Task: estimate the r2SCAN+rVV10 result for the reaction O-H* + Ru(dmbd)(CO)3 → O-Ru(CO)3(dmbd·H)* (Ru(dmbd)(CO)3 = tricarbonyl(2,3-dimethylbutadiene)ruthenium) at a full inhibitor layer of bis(dimethylamino)dimethylsilane (bound by SiMe2(NMe2)2 + H* → SiC4H12N* + C2H7N; 2.1 per nm²) on amorphous SiO2 with 4.1×10¹⁴ OH/cm² (1.45 nm² supercell) (remark: one patch of a glass that a learned potential made; the slab has a lower form).
Answer: reacting H–C bond distance at the saddle point 1.45 Å, reacting Ru–O bond distance at the saddle point 2.20 Å, reacting O–H bond distance at the saddle point 1.25 Å and reacting Ru–C bond distance at the saddle point 2.29 Å

Q: What does r2SCAN+rVV10 give for the reaction O-H* + Hf(MeCp)2Me2 → O-Hf(MeCp)Me2* + MeCpH (Hf(MeCp)2Me2 = dimethylbis(methylcyclopentadienyl)hafnium) at a full inhibitor layer of butanethiol (bound by BuSH + OH* → C4H9S* + H2O; 3.3 per nm²), less one molecule per cell, on amorphous HfO2 with 6.7×10¹⁴ OH/cm² (1.19 nm² supercell) (remark: an unconfirmed saddle; one patch of a glass that a learned potential made)?
A: The reacting H–C bond distance at the saddle point is 1.31 Å, the reacting Hf–O bond distance at the saddle point is 2.12 Å, the reacting O–H bond distance at the saddle point is 1.32 Å, the transition-state Hf···C separation, minimum of 5 reacting pairs is 2.64 Å and the longest reacting Hf–C distance at the TS (of 5) is 3.55 Å.